Computed values

When Y2ScInN4 in Pmm2 is calculated with MACE-MPA-0+D3(BJ) (machine-learned potential), the shear modulus (Hill average) is 121.0 GPa, the Young's modulus (Hill average) is 296.0 GPa, the Poisson's ratio (Hill average) is 0.223, the longitudinal speed of sound in a polycrystal is 7.401 km/s, the transverse speed of sound in a polycrystal is 4.417 km/s and the elastic Debye temperature is 616.2 K. We ran r2SCAN+rVV10 on r-BN in R3m (+1% biaxial strain in the (0001) plane) and found that its lowest optical phonon at the zone centre (negative if imaginary) is 765.3 cm⁻¹. We ran PBEsol on BaSr2O3 in P-3m1 and found that its shear modulus (Hill average) is 50.33 GPa, its Young's modulus (Hill average) is 126.6 GPa, its elastic constant C11 is 150.3 GPa, its elastic constant C12 is 52.03 GPa and its elastic constant C13 is 56.72 GPa. When Sr2ZnAlIn2 in P1 is calculated with LDA, the calculated band gap is 0.0 eV. We ran LDA on Cu4S3O in I-42m (at 5 GPa) and found that its density of states within about 0.2 eV of the Fermi level is 0.403 states/eV per atom. When Mg2Hg5STe6 in R3m is calculated with PBEsol, the lowest optical phonon at the zone centre (negative if imaginary) is 13.07 cm⁻¹. We ran PBEsol on LuMoN3 in Cmcm (at the lattice parameters of BiMoN3) and found that its lowest optical phonon at the zone centre (negative if imaginary) is 66.20 cm⁻¹. We ran HSE06 on RbBeSb in P-6m2 and found that its calculated band gap is 1.4 eV. We ran PBEsol on TaZnGaGe in I-4m2 and found that its lowest optical phonon at the zone centre (negative if imaginary) is 58.35 cm⁻¹, its resistivity from phonons at 300 K (in the basal plane) is 34.01 μΩ cm, its resistivity from phonons at 300 K (along c) is 38.38 μΩ cm, its electron-phonon coupling constant λ is 0.487 and its electrons' mean free path at 300 K is 5.041 nm. We ran HSE06 on face-centered cubic platinum and found that its density of states within about 0.2 eV of the Fermi level is 1.434 states/eV per atom and its mean Fermi velocity is 5.001 10⁵ m/s. When SnHgS2 in P-3m1 is calculated with PBEsol0, the calculated band gap is 1.3 eV. When Hf2TiCN in R3m is calculated with r2SCAN, the density is 10.59 g/cm³, the mean distance to the nearest neighbour is 2.205 Å, the lattice constant a is 3.202 Å, the lattice constant c is 22.84 Å and the mean distance from the Ti site to its 3 nearest neighbours is 2.134 Å.